DFT results

| Crystal | Symmetry | Case | Theory | Remark | Energy of formation [eV] |
|---|---|---|---|---|---|
| Sc-Ru-Ni compound Sc3Ru2Ni | P4/mmm | neutral Sc on the Ru site, 24-site supercell, all Δμ = 0 relative to the elemental phases | HSE06 | doubtful: it includes the strain energy of another functional's geometry | 2.38 |
| In2PSb | P3m1 | neutral Sb vacancy (site 2 of 3), 36-atom cell, from the pure elements | MACE-MPA-0+D3(BJ) (machine-learned potential) | - | 0.56 |
| La2NTe | Cccm | neutral N interstitial, 32-atom cell, from the pure elements | r²SCAN | - | -2.87 |
| CdAt3 | C2 | neutral vacant At site (site 3 of 4), 32-site supercell, μ_Cd at the Cd-rich limit | LDA | doubtful: it includes the strain energy of another functional's geometry | 1.70 |
| calcium tungsten boride CaW2B6 | Immm | neutral N interstitial defect, 27-site supercell, all Δμ = 0 relative to the elemental phases | rMS-RPBEl | doubtful: it includes the strain energy of another functional's geometry | 1.82 |
| Ni-Au-Sn compound NiAuSn4 | P4/mmm | neutral C interstitial defect, 24-site supercell, all Δμ = 0 relative to the elemental phases | PBEsol | - | 3.29 |
| hafnium rhodium arsenide HfRhAs | Pnma | neutral B interstitial defect, 24-site supercell, all Δμ = 0 relative to the elemental phases | r2SCAN+D3(BJ) | - | 2.82 |
| CdZn4S2Te3 | Cm | neutral Zn vacancy (site 1 of 4), 30-atom cell, from the pure elements | vdW-DF-cx | doubtful: it includes the strain energy of another functional's geometry | 2.42 |
| lanthanum silver silicide La2AgSi2 | P4/mbm | neutral B interstitial defect, 30-site supercell, all Δμ = 0 relative to the elemental phases | BEEF-vdW | doubtful: it includes the strain energy of another functional's geometry | 0.89 |
| Y-Pd-Ga-Al compound YPdGa2Al4 | P4/mmm | neutral native Y interstitial, 32-site supercell, all Δμ = 0 relative to the elemental phases | LDA | doubtful: it includes the strain energy of another functional's geometry | 1.75 |
| magnesium lanthanum oxide MgLa3O | Pm-3m | neutral vacant Mg site, 40-site supercell, all Δμ = 0 relative to the elemental phases | MACE-MPA-0 (machine-learned potential) | - | 1.55 |
| Zr-V-Ni compound Zr2VNi3 | R-3m | neutral Zr on the vanadium site, 24-site supercell, all Δμ = 0 relative to the elemental phases | r²SCAN | - | 0.51 |
| Ga4PAs2Sb | Amm2 | neutral vacant Sb site, 32-site supercell, all Δμ = 0 relative to the elemental phases | LDA | doubtful: it includes the strain energy of another functional's geometry | 2.40 |
| Mg2SiTe4 | I-42m | neutral Si vacancy, 56-atom cell, from the pure elements | LAK | doubtful: it includes the strain energy of another functional's geometry | 3.00 |
| Sc-Ni-Zn compound ScNi4Zn | F-43m | neutral Zn on the Ni site, 24-site supercell, all Δμ = 0 relative to the elemental phases | mBEEF | doubtful: it includes the strain energy of another functional's geometry | 0.19 |
| Hf-Zr-Nb-Zn compound HfZr2NbZn8 | Cm | neutral vacant Zr site (next to 1 Nb, 12 Zn and 3 Zr), 36-site supercell, all Δμ = 0 relative to the elemental phases | HSE06 | doubtful: it includes the strain energy of another functional's geometry | 1.75 |
| Ti2Ir6B | Fm-3m | neutral Ir vacancy, 36-atom cell, from the pure elements | HSE06 | doubtful: it includes the strain energy of another functional's geometry | 2.54 |
| Al4In2As3Sb3 | P3m1 | neutral Al on the Sb site (site 2 of 3), 48-site supercell, all Δμ = 0 relative to the elemental phases | PET-OMat-S+D3(BJ) (machine-learned potential) | - | 2.32 |
| Tl2Cr2PbO8 | R-3m | neutral Cr vacancy, 26-atom cell, from the pure elements | PBEsol | - | 10.29 |
| ordered Sn0.2Si0.8 | Imma | neutral native Si interstitial, 50-site supercell, μ_Si at the Si-rich limit | HSE06 | doubtful: it includes the strain energy of another functional's geometry | 4.00 |
| tantalum tungsten molybdenum sulfide TaWMo2S8 | Pm | neutral vacant Mo site (site 1 of 2), 24-site supercell, all Δμ = 0 relative to the elemental phases | HSE06 | doubtful: it includes the strain energy of another functional's geometry | 7.06 |
| GaLaOSe2 | Pca2_1 | neutral Li interstitial defect, 40-site supercell, all Δμ = 0 relative to the elemental phases | HSE06 | doubtful: it includes the strain energy of another functional's geometry | -0.10 |
| Zr2Pd4ZnAl | P-3m1 | neutral Al vacancy, 72-atom cell, from the pure elements | HSE06 | doubtful: it includes the strain energy of another functional's geometry | 2.69 |
| Ga6PAs3Sb2 | C222 | neutral vacant Sb site, 24-site supercell, all Δμ = 0 relative to the elemental phases | HSE06 | doubtful: it includes the strain energy of another functional's geometry | 3.13 |
| zinc arsenide ZnAs2 | I4_122 | neutral Zn on the As site, 24-site supercell, μ_Zn at the Zn-rich limit | LDA | doubtful | 2.01 |
| Sb6S2Se2Te5 | P-1 | neutral Se on the Sb site (next to 1 S), 30-site supercell, all Δμ = 0 relative to the elemental phases | r2SCAN+D3(BJ) | doubtful: it includes the strain energy of another functional's geometry | 1.02 |
| palladium germanide Pd3Ge | I4/mcm | neutral vacant Ge site, 32-site supercell, μ_Ge at the Ge-rich limit | HSE06 | doubtful: it includes the strain energy of another functional's geometry | 3.22 |
| scandium tin antimonide Sc5Sn2Sb | I4/mcm | neutral Sb on the Sc site (14-fold site), 32-site supercell, all Δμ = 0 relative to the elemental phases | PBEsol | - | 1.72 |
| ScLaGe2O7 | C2 | neutral native O interstitial, 33-site supercell, all Δμ = 0 relative to the elemental phases | r2SCAN+rVV10 | - | 1.19 |
| Sr-Pd-Au-Ga compound Sr2Pd4AuGa3 | P-4m2 | neutral vacant Pd site (site 1 of 3), 30-site supercell, all Δμ = 0 relative to the elemental phases | MACE-MPA-0 (machine-learned potential) | - | 1.30 |
| scandium iron sulfide Sc2FeS4 | I4_1/amd | neutral vacant Sc site, 28-site supercell, all Δμ = 0 relative to the elemental phases | r²SCAN | doubtful: it includes the strain energy of another functional's geometry | 5.68 |
| Pb4Sn3S4Se3 | Cm | neutral S vacancy (site 4 of 4), 42-atom cell, from the pure elements | HSE06 | - | 2.31 |